Relaxed structures from a DFT study of Li on Ga's site next to Zr on Ga's site in Ga2O3 (C2/m)

They can include metastable forms and reference structures, such as a clean host or a free molecule. Learned potentials proposed many of the starting structures, and made any amorphous part.

A periodic cell (Ga66LiO102Zr, charge -1), relaxed in DD-r2SCAN (26.5% exact exchange):
170
Lattice="-3.3153 -4.5262 -11.2031 -1.3831 -12.0698 5.6015 -10.7797 6.0349 -5.6015" pbc="T T T"
Ga -13.381 1.507 -15.149
O -12.941 -4.537 -13.399
O -12.957 -1.515 -13.391
O -12.919 1.519 -13.389
Ga -10.056 0.023 -12.852
Ga -10.09 -3.013 -12.849
O -9.115 -4.533 -12.566
O -9.109 -1.513 -12.571
Ga -13.32 -6.037 -12.251
Ga -13.297 -3.03 -12.246
Ga -13.262 0.003 -12.242
O -11.429 -6.042 -11.572
O -5.327 -4.545 -11.556
O -11.429 -3.024 -11.567
O -11.415 -0.011 -11.558
O -13.475 -7.543 -10.861
O -7.373 -6.045 -10.853
O -13.471 -4.531 -10.854
O -13.462 -1.511 -10.85
O -7.375 -3.063 -10.835
Ga -11.589 -10.582 -10.17
Ga -11.603 -7.544 -10.189
Ga -5.486 -6.027 -10.17
Ga -11.604 -4.517 -10.185
Ga -5.498 -3.01 -10.165
Ga -11.59 -1.506 -10.17
Ga -11.577 1.502 -10.165
O -9.714 -4.514 -9.857
O -9.704 -7.546 -9.833
O -3.588 -6.033 -9.838
O -9.712 -1.516 -9.827
O -9.691 1.494 -9.827
Ga -8.722 -9.089 -9.648
Ga -8.725 -6.016 -9.61
Ga -8.706 -3.012 -9.565
Ga -8.684 -0.016 -9.575
O -11.976 -9.053 -9.063
O -11.949 -12.083 -9.017
O -5.809 -7.527 -9.012
O -11.959 -6.026 -9.044
O -5.828 -4.529 -9.013
O -11.949 -3.018 -9.02
O -5.815 -1.523 -8.999
O -11.943 0 -9.012
O -11.92 3.014 -9.006
O -8.122 -9.052 -7.956
O -8.122 -12.194 -7.841
O -8.266 -5.958 -7.842
O -8.267 -3.003 -7.795
O -8.269 0.002 -7.79
Ga -5.409 -13.579 -7.254
Ga -11.574 -9.114 -7.29
Ga -5.309 -7.54 -7.259
Ga -11.559 -6.006 -7.28
Ga -5.385 -4.522 -7.253
Ga -11.485 -3.012 -7.261
Ga -11.475 0.001 -7.255
Ga -5.465 -10.566 -7.223
Ga -5.389 -1.508 -7.248
Ga -11.468 3.017 -7.245
O -4.425 -12.067 -6.983
O -10.531 -10.53 -7.008
O -4.398 -9.077 -6.979
O -10.624 -7.553 -7.02
O -4.37 -6.011 -6.97
O -10.512 -4.535 -6.982
O -10.497 -1.511 -6.968
O -10.491 1.506 -6.961
O -10.484 4.526 -6.97
O -4.403 -3.017 -6.949
Li -8.582 -10.71 -6.689
Zr -8.606 -7.673 -6.706
Ga -8.579 -13.536 -6.645
Ga -8.608 -4.486 -6.631
Ga -2.521 -3.014 -6.626
Ga -8.599 -1.495 -6.646
Ga -8.596 1.503 -6.637
O -6.625 -7.502 -5.956
O -6.716 -4.515 -5.969
O -6.722 -1.509 -5.96
O -6.69 -13.627 -5.94
O -6.651 -10.547 -5.852
O -12.833 -9.045 -5.939
O -12.824 -6.024 -5.949
O -6.728 1.5 -5.946
O -8.74 -12.211 -5.193
O -8.751 -5.968 -5.224
O -2.671 -4.523 -5.243
O -8.766 -3.009 -5.249
O -2.686 -1.501 -5.23
O -8.766 -0.004 -5.241
O -8.757 3.012 -5.242
O -8.734 -8.955 -5.112
Ga -6.916 -12.056 -4.589
Ga -12.973 -7.547 -4.555
Ga -6.882 -3.011 -4.575
Ga -6.894 0.003 -4.559
Ga -6.889 3.012 -4.553
Ga -6.872 -9.115 -4.524
Ga -6.858 -6.027 -4.55
O -11.073 -7.542 -4.252
O -11.073 -4.531 -4.252
O -11.073 -1.51 -4.254
O -4.975 -15.101 -4.227
O -4.994 -12.081 -4.208
O -4.973 -9.05 -4.201
O -4.968 -6.019 -4.236
O -4.988 -3.009 -4.234
O -5.001 0.009 -4.225
O -11.064 1.513 -4.245
Ga -3.991 -4.512 -3.955
Ga -10.099 -3.019 -3.959
Ga -10.098 -0.003 -3.951
Ga -10.076 3.016 -3.952
Ga -4.011 -13.583 -3.946
Ga -4.013 -10.573 -3.949
Ga -10.105 -9.067 -3.926
Ga -3.999 -7.539 -3.949
Ga -10.089 -6.032 -3.948
Ga -4.014 -1.495 -3.945
O -7.248 -10.583 -3.357
O -7.173 -7.535 -3.408
O -7.212 -4.514 -3.417
O -7.232 -1.513 -3.417
O -7.245 1.502 -3.405
O -3.546 -13.578 -2.179
O -3.548 -10.567 -2.181
O -9.649 -9.054 -2.17
O -3.542 -7.539 -2.189
O -9.63 -6.038 -2.194
O -3.535 -4.518 -2.199
O -9.639 -3.019 -2.2
O -3.551 -1.506 -2.188
O -3.554 1.488 -2.177
Ga -6.771 -4.52 -1.657
Ga -6.786 -1.509 -1.656
Ga -6.771 -10.564 -1.617
Ga -6.758 -7.538 -1.64
O -5.783 -9.053 -1.354
O -5.777 -6.021 -1.371
O -11.869 -4.528 -1.376
O -5.789 -3.012 -1.358
O -5.791 -12.074 -1.328
Ga -3.91 -12.066 -1.024
Ga -3.893 -9.048 -1.031
Ga -9.973 -7.545 -1.035
Ga -3.879 -6.034 -1.045
Ga -9.981 -4.527 -1.046
Ga -3.882 -3.015 -1.05
Ga -3.896 0.008 -1.03
O -2.024 -9.055 -0.365
O -8.104 -7.547 -0.37
O -2.015 -6.03 -0.36
O -8.103 -4.523 -0.376
O -2.013 -3.012 -0.356
O -10.142 -6.043 0.343
O -4.047 -4.52 0.319
O -4.07 -10.556 0.372
O -4.059 -7.537 0.352
Ga -2.193 -10.563 1.04
Ga -2.197 -7.541 1.048
Ga -2.183 -4.524 1.048
O -6.388 -9.059 1.344
O -6.384 -6.069 1.323
Ga -5.395 -10.55 1.671
Ga -5.371 -7.563 1.687
O -2.527 -12.074 2.194
O -2.495 -9.065 2.177
O -2.5 -6.029 2.186
Ga -2.076 -12.07 3.957

A periodic cell (Ga66LiO102Zr, charge +1, net moment 2 μB), relaxed in r2SCAN:
170
Lattice="-3.3555 -4.5596 -11.2827 -1.3864 -12.1589 5.6413 -10.8701 6.0794 -5.6413" pbc="T T T"
Ga -13.524 -1.514 -15.255
Ga -13.521 1.516 -15.263
O -13.059 -4.557 -13.482
O -13.048 -1.521 -13.486
O -13.065 1.507 -13.493
Ga -10.179 -3.033 -12.954
Ga -10.177 0.013 -12.952
O -9.195 -1.514 -12.656
O -9.202 -4.556 -12.619
Ga -13.413 -6.08 -12.334
Ga -13.413 -3.035 -12.338
Ga -13.404 -0.009 -12.33
O -11.516 -6.083 -11.654
O -5.402 -4.557 -11.61
O -11.516 -3.05 -11.642
O -11.512 -0.014 -11.639
O -13.563 -7.576 -10.906
O -7.453 -6.076 -10.922
O -13.569 -4.587 -10.903
O -7.457 -3.05 -10.914
O -13.564 -1.537 -10.921
Ga -11.665 -7.643 -10.276
Ga -11.679 -4.546 -10.288
Ga -11.688 -10.652 -10.232
Ga -5.568 -6.077 -10.213
Ga -5.569 -3.035 -10.217
Ga -11.68 -1.538 -10.233
Ga -11.67 1.456 -10.247
O -9.775 -7.599 -9.906
O -3.647 -6.078 -9.928
O -9.776 -1.536 -9.905
O -9.763 1.519 -9.897
O -9.803 -4.581 -9.821
Ga -8.779 -9.127 -9.618
Ga -8.77 -6.094 -9.604
Ga -8.782 -3.05 -9.612
Ga -8.78 -0.017 -9.62
O -12.059 -12.158 -9.076
O -12.04 -9.126 -9.096
O -5.914 -7.595 -9.068
O -11.968 -6.092 -9.076
O -5.914 -4.558 -9.065
O -12.025 -3.068 -9.077
O -5.912 -1.517 -9.07
O -12.032 -0.03 -9.072
O -12.043 2.952 -9.021
O -8.302 -12.169 -7.852
O -8.279 -9.13 -7.86
O -8.281 -6.069 -7.846
O -8.322 -3.052 -7.84
O -8.316 -0.012 -7.845
Ga -5.448 -13.666 -7.302
Ga -5.442 -10.637 -7.304
Ga -11.51 -9.074 -7.335
Ga -5.447 -7.603 -7.296
Ga -5.418 -4.564 -7.304
Ga -11.601 -3.045 -7.306
Ga -5.435 -1.512 -7.298
Ga -11.567 -0.017 -7.297
Li -11.618 -6.115 -7.187
Ga -11.563 3.003 -7.239
O -10.58 4.554 -7.063
O -4.447 -12.155 -7.014
O -10.565 -10.637 -7.028
O -4.445 -9.121 -7.012
O -10.553 -7.592 -6.984
O -4.439 -6.09 -7.016
O -4.443 -3.037 -7.029
O -10.581 -1.539 -7.017
O -10.564 1.495 -6.998
O -10.559 -4.548 -6.903
Ga -8.672 -13.677 -6.686
Ga -8.657 -10.644 -6.703
Ga -8.698 -7.605 -6.714
Ga -8.592 -4.569 -6.674
Ga -2.546 -3.054 -6.716
Ga -8.667 -1.526 -6.684
Ga -8.659 1.505 -6.676
O -6.782 -13.692 -5.999
O -6.769 -10.655 -6
O -12.894 -9.157 -6.039
O -6.779 -7.604 -6.001
O -6.741 -4.552 -5.994
O -6.772 -1.518 -5.998
O -6.78 1.518 -5.993
O -13.004 -6.007 -5.938
O -8.834 -12.17 -5.284
O -8.8 -9.15 -5.293
O -8.776 -6.059 -5.3
O -2.689 -4.566 -5.282
O -8.811 -3.029 -5.279
O -2.789 -1.557 -5.285
O -8.836 -0.004 -5.279
O -8.841 3.045 -5.284
Ga -6.952 -12.158 -4.594
Ga -6.935 -9.118 -4.609
Zr -13.028 -7.555 -4.564
Ga -6.911 -6.09 -4.601
Ga -6.942 -3.043 -4.588
Ga -6.957 0.002 -4.597
Ga -6.958 3.042 -4.59
O -11.108 -4.559 -4.429
O -5.034 -15.205 -4.272
O -5.043 -12.164 -4.266
O -5.036 -9.109 -4.276
O -5.016 -6.083 -4.266
O -5.048 -3.064 -4.256
O -11.158 -1.507 -4.273
O -5.058 0.013 -4.251
O -11.166 1.53 -4.26
O -11.018 -7.604 -4.224
Ga -4.054 -13.683 -3.979
Ga -4.068 -10.635 -3.988
Ga -10.07 -9.173 -3.96
Ga -4.028 -7.602 -3.975
Ga -10.056 -6.045 -3.989
Ga -4.023 -4.564 -3.975
Ga -10.156 -3.013 -3.992
Ga -4.111 -1.524 -3.969
Ga -10.171 0.014 -3.975
O -7.302 -10.635 -3.438
O -7.313 -7.598 -3.441
O -7.306 -4.57 -3.441
O -7.291 -1.519 -3.435
O -7.312 1.52 -3.434
O -3.569 -13.667 -2.206
O -3.584 -10.613 -2.223
O -9.681 -9.133 -2.182
O -3.567 -7.594 -2.204
O -9.708 -6.062 -2.205
O -3.57 -4.556 -2.201
O -9.715 -3.043 -2.216
O -3.572 -1.515 -2.211
O -3.591 1.52 -2.198
Ga -6.838 -10.633 -1.664
Ga -6.841 -7.59 -1.669
Ga -6.816 -4.559 -1.677
Ga -6.823 -1.518 -1.667
O -5.832 -12.146 -1.375
O -5.852 -9.108 -1.382
O -5.834 -6.08 -1.381
O -11.939 -4.53 -1.369
O -5.833 -3.037 -1.376
Ga -3.923 -12.122 -1.078
Ga -3.954 -9.1 -1.048
Ga -10.051 -7.602 -1.047
Ga -3.926 -6.073 -1.046
Ga -10.041 -4.553 -1.042
Ga -3.927 -3.038 -1.045
Ga -3.93 0.002 -1.043
O -2.051 -9.097 -0.366
O -8.173 -7.588 -0.361
O -2.035 -6.072 -0.356
O -8.16 -4.556 -0.375
O -2.044 -3.035 -0.339
O -10.227 -6.076 0.345
O -4.134 -10.589 0.366
O -4.095 -7.588 0.36
O -4.093 -4.555 0.357
Ga -2.235 -10.583 0.999
Ga -2.202 -7.574 1.043
Ga -2.21 -4.553 1.059
O -6.443 -9.104 1.382
O -6.425 -6.078 1.37
Ga -5.455 -10.623 1.672
Ga -5.432 -7.596 1.662
O -2.512 -9.104 2.196
O -2.552 -6.072 2.207
O -2.546 -12.052 2.309
Ga -2.065 -12.127 4.083

A periodic cell (Ga66LiO102Zr, net moment 1 μB), relaxed in r2SCAN:
170
Lattice="-3.3555 -4.5596 -11.2827 -1.3864 -12.1589 5.6413 -10.8701 6.0794 -5.6413" pbc="T T T"
Ga -13.52 1.514 -15.26
O -13.055 -4.561 -13.474
O -13.067 -1.513 -13.488
O -13.065 1.518 -13.487
Ga -10.19 -3.033 -12.937
Ga -10.179 0 -12.947
O -9.2 -4.558 -12.648
O -9.19 -1.518 -12.649
Ga -13.413 -6.099 -12.343
Ga -13.408 -3.031 -12.331
Ga -13.422 0.008 -12.33
O -11.522 -6.106 -11.659
O -5.393 -4.568 -11.636
O -11.525 -3.007 -11.631
O -11.519 0.011 -11.643
O -13.582 -7.621 -10.938
O -7.429 -6.102 -10.934
O -13.63 -4.559 -10.912
O -7.424 -3.031 -10.94
O -13.576 -1.51 -10.919
Ga -11.681 -10.671 -10.239
Ga -11.694 -7.67 -10.233
Ga -5.545 -6.086 -10.245
Ga -5.545 -3.044 -10.239
Ga -11.678 -1.457 -10.245
Ga -11.689 1.554 -10.242
Zr -11.68 -4.62 -9.979
O -3.64 -6.084 -9.92
O -9.632 -4.565 -9.91
O -9.764 -1.53 -9.891
O -9.772 1.524 -9.917
O -9.772 -7.612 -9.847
Ga -8.772 -9.14 -9.616
Ga -8.703 -6.128 -9.59
Ga -8.692 -3.004 -9.593
Ga -8.785 0.005 -9.615
O -12.048 -12.172 -9.075
O -12.03 -9.165 -9.068
O -5.907 -7.605 -9.083
O -5.925 -4.57 -9.087
O -5.914 -1.526 -9.079
O -12.027 0.042 -9.078
O -12.004 3.078 -9.094
O -12.057 -6.255 -9.032
O -12.067 -2.898 -8.978
O -8.317 -12.159 -7.846
O -8.322 -9.12 -7.837
O -8.272 -6.108 -7.824
O -8.24 -3.012 -7.833
O -8.301 0.017 -7.847
Ga -5.439 -10.644 -7.303
Ga -11.61 -9.125 -7.295
Ga -5.432 -7.602 -7.31
Ga -5.482 -4.564 -7.307
Ga -5.433 -1.512 -7.304
Ga -11.568 0.014 -7.302
Ga -11.566 3.048 -7.316
Li -11.619 -6.056 -7.183
O -10.548 -4.533 -7.161
Ga -11.517 -3.028 -7.188
O -4.447 -12.166 -7.023
O -10.583 -10.635 -7.015
O -4.445 -9.122 -7.019
O -4.461 -6.072 -7.022
O -4.479 -3.054 -7.021
O -10.549 -1.477 -6.99
O -10.572 1.533 -7.019
O -10.563 4.561 -7.036
O -10.564 -7.63 -6.876
Ga -8.661 -13.682 -6.696
Ga -8.67 -10.646 -6.684
Ga -8.609 -7.603 -6.656
Ga -8.729 -4.554 -6.711
Ga -2.576 -3.041 -6.685
Ga -8.647 -1.504 -6.681
Ga -8.666 1.527 -6.688
O -6.776 -13.68 -6.005
O -6.773 -10.646 -5.999
O -12.932 -9.127 -6.008
O -6.755 -7.609 -5.991
O -6.802 -4.561 -5.994
O -6.768 -1.501 -5.992
O -6.777 1.529 -5.999
O -12.99 -6.077 -5.912
O -8.836 -12.158 -5.281
O -8.809 -9.136 -5.273
O -8.82 -6.082 -5.287
O -2.715 -4.563 -5.281
O -8.839 -3.025 -5.282
O -2.757 -1.566 -5.282
O -8.827 0.014 -5.275
O -8.831 3.041 -5.288
Ga -6.955 -12.168 -4.597
Ga -6.943 -9.12 -4.581
Ga -13.121 -7.549 -4.636
Ga -6.946 -6.066 -4.592
Ga -6.961 -3.044 -4.603
Ga -6.947 0.001 -4.588
Ga -6.948 3.03 -4.592
O -11.122 -7.607 -4.443
O -5.032 -15.21 -4.271
O -5.049 -12.182 -4.277
O -5.046 -9.099 -4.27
O -5.04 -6.075 -4.264
O -11.162 -4.553 -4.292
O -5.06 -3.049 -4.25
O -11.165 -1.517 -4.253
O -5.046 0.005 -4.255
O -11.156 1.515 -4.262
Ga -4.037 -13.69 -3.981
Ga -4.119 -10.643 -3.977
Ga -10.156 -9.129 -3.989
Ga -4.041 -7.589 -3.972
Ga -10.171 -6.065 -4.016
Ga -4.05 -4.556 -3.978
Ga -10.173 -3.039 -3.98
Ga -4.069 -1.525 -3.979
Ga -10.163 -0.003 -3.972
Ga -10.165 3.036 -3.981
O -7.278 -10.645 -3.429
O -7.304 -7.592 -3.436
O -7.313 -4.557 -3.428
O -7.304 -1.522 -3.436
O -7.307 1.52 -3.427
O -3.606 -13.699 -2.207
O -3.564 -10.625 -2.231
O -9.71 -9.108 -2.218
O -3.591 -7.591 -2.2
O -9.729 -6.089 -2.233
O -3.573 -4.557 -2.207
O -9.7 -3.053 -2.211
O -3.591 -1.523 -2.207
O -3.581 1.517 -2.21
Ga -6.815 -10.644 -1.651
Ga -6.825 -7.595 -1.668
Ga -6.827 -4.557 -1.663
Ga -6.826 -1.523 -1.671
O -5.814 -12.157 -1.376
O -5.837 -9.113 -1.382
O -5.837 -6.074 -1.372
O -11.963 -4.56 -1.368
O -5.84 -3.041 -1.347
Ga -3.874 -12.157 -1.06
Ga -10.061 -4.57 -1.057
Ga -3.92 -3.043 -1.05
Ga -3.926 -0.002 -1.057
Ga -3.925 -9.118 -1.045
Ga -10.05 -7.597 -1.05
Ga -3.925 -6.078 -1.042
O -8.165 -7.598 -0.365
O -2.034 -6.074 -0.358
O -8.166 -4.577 -0.356
O -2.026 -3.044 -0.367
O -2.046 -9.098 -0.336
O -4.127 -10.595 0.35
O -4.095 -7.586 0.362
O -10.218 -6.086 0.353
O -4.088 -4.561 0.36
Ga -2.221 -10.675 1.024
Ga -2.194 -4.568 1.041
Ga -2.211 -7.611 1.059
O -6.434 -9.115 1.384
O -6.419 -6.089 1.378
Ga -5.435 -10.635 1.658
Ga -5.425 -7.608 1.663
O -2.566 -12.164 2.246
O -2.558 -9.136 2.204
O -2.557 -6.081 2.208
Ga -2.083 -12.158 3.996
Ga -2.089 -9.125 3.97

A periodic cell (Ga66LiO102Zr, charge -1), relaxed in r2SCAN:
170
Lattice="-3.3555 -4.5596 -11.2827 -1.3864 -12.1589 5.6413 -10.8701 6.0794 -5.6413" pbc="T T T"
Ga -13.504 1.518 -15.255
O -13.049 -4.57 -13.493
O -13.065 -1.526 -13.485
O -13.028 1.53 -13.483
Ga -10.184 -3.034 -12.944
Ga -10.151 0.026 -12.946
O -9.202 -4.565 -12.657
O -9.196 -1.522 -12.663
Ga -13.438 -6.082 -12.339
Ga -13.416 -3.051 -12.334
Ga -13.381 0.003 -12.329
O -11.531 -6.086 -11.652
O -5.383 -4.577 -11.636
O -11.531 -3.046 -11.647
O -11.518 -0.01 -11.637
O -13.593 -7.599 -10.94
O -7.444 -6.089 -10.932
O -13.589 -4.565 -10.933
O -7.446 -3.082 -10.915
O -13.58 -1.522 -10.929
Ga -11.705 -7.6 -10.261
Ga -11.706 -4.551 -10.256
Ga -11.691 -10.66 -10.241
Ga -5.541 -6.072 -10.241
Ga -5.554 -3.032 -10.236
Ga -11.692 -1.518 -10.241
Ga -11.678 1.513 -10.235
O -9.792 -7.602 -9.898
O -3.628 -6.077 -9.906
O -9.801 -4.548 -9.924
O -9.798 -1.527 -9.894
O -9.777 1.505 -9.895
Ga -8.803 -9.158 -9.717
Ga -8.803 -6.061 -9.676
Ga -8.786 -3.034 -9.63
Ga -8.761 -0.016 -9.642
O -12.062 -12.172 -9.082
O -12.087 -9.12 -9.127
O -5.876 -7.583 -9.075
O -12.07 -6.072 -9.108
O -5.895 -4.563 -9.077
O -12.061 -3.04 -9.084
O -5.882 -1.533 -9.064
O -12.055 0 -9.076
O -12.033 3.036 -9.07
O -8.197 -9.127 -8.013
O -8.189 -12.277 -7.892
O -8.335 -6.006 -7.896
O -8.332 -3.027 -7.85
O -8.334 0.001 -7.846
Ga -5.459 -13.679 -7.306
Ga -5.515 -10.644 -7.273
Ga -11.672 -9.185 -7.343
Ga -5.361 -7.595 -7.311
Ga -11.657 -6.053 -7.332
Ga -5.436 -4.555 -7.307
Ga -11.583 -3.036 -7.314
Ga -5.44 -1.519 -7.302
Ga -11.572 0 -7.309
Ga -11.566 3.038 -7.299
O -10.616 -10.608 -7.059
O -10.713 -7.611 -7.07
O -4.467 -12.157 -7.034
O -4.441 -9.143 -7.03
O -4.414 -6.056 -7.021
O -10.602 -4.57 -7.034
O -4.446 -3.039 -7
O -10.587 -1.523 -7.02
O -10.581 1.517 -7.013
O -10.574 4.559 -7.022
Zr -8.683 -7.734 -6.761
Ga -8.655 -13.635 -6.694
Li -8.657 -10.784 -6.731
Ga -8.684 -4.522 -6.678
Ga -2.549 -3.036 -6.674
Ga -8.675 -1.507 -6.695
Ga -8.671 1.514 -6.686
O -6.751 -13.724 -5.98
O -12.938 -9.112 -5.979
O -6.687 -7.562 -5.996
O -12.93 -6.069 -5.988
O -6.775 -4.551 -6.009
O -6.78 -1.521 -6
O -6.787 1.511 -5.987
O -6.715 -10.623 -5.897
O -8.825 -6.013 -5.265
O -2.7 -4.556 -5.283
O -8.841 -3.031 -5.288
O -2.714 -1.512 -5.269
O -8.841 -0.004 -5.28
O -8.832 3.035 -5.282
O -8.815 -12.291 -5.236
O -8.811 -9.024 -5.156
Ga -6.975 -12.144 -4.621
Ga -6.931 -9.179 -4.559
Ga -13.078 -7.602 -4.585
Ga -6.919 -6.073 -4.583
Ga -6.941 -3.034 -4.606
Ga -6.952 0.003 -4.59
Ga -6.948 3.035 -4.585
O -5.02 -15.212 -4.255
O -11.164 -7.597 -4.28
O -5.013 -6.065 -4.265
O -11.163 -4.564 -4.28
O -5.032 -3.032 -4.262
O -11.163 -1.521 -4.281
O -5.045 0.007 -4.254
O -11.154 1.525 -4.272
O -5.039 -12.169 -4.236
O -5.017 -9.116 -4.23
Ga -4.047 -13.682 -3.971
Ga -4.049 -10.65 -3.974
Ga -10.187 -9.133 -3.953
Ga -4.035 -7.595 -3.975
Ga -10.17 -6.077 -3.976
Ga -4.028 -4.547 -3.981
Ga -10.182 -3.041 -3.984
Ga -4.05 -1.507 -3.971
Ga -10.18 -0.002 -3.976
Ga -10.158 3.039 -3.978
O -7.318 -10.659 -3.385
O -7.243 -7.591 -3.434
O -7.281 -4.547 -3.442
O -7.301 -1.524 -3.442
O -7.314 1.513 -3.43
O -3.567 -13.677 -2.194
O -3.569 -10.644 -2.196
O -9.716 -9.122 -2.186
O -3.563 -7.595 -2.204
O -9.698 -6.083 -2.209
O -3.557 -4.552 -2.214
O -9.707 -3.042 -2.215
O -3.572 -1.517 -2.203
O -3.575 1.5 -2.192
Ga -6.813 -7.593 -1.655
Ga -6.825 -4.553 -1.671
Ga -6.839 -1.52 -1.67
Ga -6.826 -10.641 -1.634
O -5.83 -9.119 -1.367
O -5.823 -6.066 -1.383
O -11.962 -4.562 -1.387
O -5.835 -3.033 -1.368
O -5.838 -12.162 -1.341
Ga -3.91 -6.079 -1.053
Ga -10.059 -4.561 -1.055
Ga -3.913 -3.037 -1.059
Ga -3.942 -12.155 -1.032
Ga -3.924 -9.114 -1.039
Ga -10.052 -7.601 -1.044
Ga -3.928 0.009 -1.039
O -2.039 -9.121 -0.364
O -8.166 -7.603 -0.371
O -2.03 -6.074 -0.359
O -8.165 -4.557 -0.377
O -2.029 -3.035 -0.355
O -10.22 -6.088 0.343
O -4.078 -4.554 0.32
O -4.101 -10.634 0.372
O -4.09 -7.593 0.353
Ga -2.208 -10.641 1.049
Ga -2.212 -7.596 1.057
Ga -2.197 -4.557 1.057
O -6.431 -6.116 1.334
O -6.435 -9.126 1.356
Ga -5.435 -10.629 1.684
Ga -5.409 -7.621 1.705
O -2.553 -12.163 2.21
O -2.52 -9.132 2.193
O -2.524 -6.073 2.203
Ga -2.087 -12.159 3.983
